{"compound": "W self-diffusion along the Σ9 (114)[1-10] symmetric tilt grain boundary in bcc W", "method": "GGA-PBEsol", "remark": "the same calculation in r2SCAN missed its lab check", "activation energy including any defect formation (along [1-10]) [eV]": 2.49, "activation energy including any defect formation (along [22-1]) [eV]": 3.17, "activation energy in the easiest direction minus the bulk's [eV]": -2.66}
{"compound": "diffusion of nickel atoms along the Σ9 coincidence-site-lattice symmetric tilt boundary (221)[1-10] in fcc copper", "method": "GGA-PBEsol", "remark": "the same calculation in r2SCAN missed its lab check", "activation energy including any defect formation (along [1-10]) [eV]": 1.16, "activation energy including any defect formation (along [11-4]) [eV]": 1.16, "activation energy in the easiest direction minus the bulk's [eV]": -1.22, "activation energy in the easiest direction minus the bulk's, plus the segregation energy [eV]": -1.21}